Simulation summary

According to r2SCAN meta-GGA, a Ga atom (with a share of the trapped electrons; neighbours O at 1.91, 2.09, 2.18 and 2.27 Å; nearest metal Zn at 2.58 Å; 1.52 Å from the defect) at an O vacancy with one H 2.4 Å away (charge -1; as H on metal; the missing O was bonded to 2 Ga and 1 Zn; the metals nearest to the vacant site are Ga at 1.5 Å, Zn at 1.7 Å, Ga at 2.1 Å, Ga at 2.6 Å and Ga at 2.9 Å) in amorphous gallium zinc oxide with an atomic Ga:Zn ratio of 5:1 (remark: not checked against measurements; a learned potential made the glass; metals trap two of the electrons; without the cell's charged background, about 0.2 eV higher per unit of positive charge; with the core hole its sign may differ) has an initial-state Ga 1s binding-energy shift (relative to its element's mean in the defect-free film) of 0.10 eV and an initial-state Ga 1s binding-energy shift (relative to the same atom without the defect) of -0.28 eV.

According to r2SCAN meta-GGA, a Ga atom (bonded to 4 O; 3.97 Å from the defect) at interstitial H (charge -1; as a hydroxyl; nearest metals Ga at 2.5 Å, Zn at 2.6 Å, Zn at 2.7 Å, Ga at 2.7 Å and Ga at 3.6 Å) in amorphous gallium zinc oxide with an atomic Ga:Zn ratio of 1:1 (remark: not checked against measurements; a learned potential made the glass; metals trap two of the electrons; includes a lasting rearrangement of the glass; without the cell's charged background, about 0.2 eV higher per unit of positive charge; with the core hole its sign may differ) has an initial-state Ga 1s binding-energy shift (relative to its element's mean in the defect-free film) of 0.21 eV and an initial-state Ga 1s binding-energy shift (relative to the same atom without the defect) of -0.01 eV.

According to r2SCAN meta-GGA, a Ga atom (bonded to 5 O; 2.83 Å from the defect) at interstitial H (charge -1; as a hydroxyl; nearest metals Zn at 2.4 Å, Ga at 2.4 Å, Ga at 2.4 Å, Ga at 2.5 Å and Ga at 2.7 Å) in amorphous 1:4:1 indium-gallium-zinc oxide (remark: not checked against measurements; a learned potential made the glass; metals trap two of the electrons, and in HSE06 such forms are almost never as stable as charge +1; includes a lasting rearrangement of the glass; without the cell's charged background, about 0.2 eV higher per unit of positive charge; with the core hole its sign may differ) has an initial-state Ga 1s binding-energy shift (relative to its element's mean in the defect-free film) of -0.05 eV and an initial-state Ga 1s binding-energy shift (relative to the same atom without the defect) of 0.44 eV.

At the r2SCAN meta-GGA level, a Ga atom (bonded to 4 O; 3.42 Å from the defect) at an O vacancy (charge 0; the missing O was bonded to 3 In; nearest metals In at 1.9 Å, In at 1.9 Å, In at 2.5 Å, In at 3.0 Å and Ga at 3.4 Å) in amorphous 3:2:1 indium-gallium-zinc oxide (remark: not checked against measurements; a learned potential made the glass; with the core hole its sign may differ) shows an initial-state Ga 1s binding-energy shift (relative to its element's mean in the defect-free film) of 0.06 eV and an initial-state Ga 1s binding-energy shift (relative to the same atom without the defect) of -0.01 eV.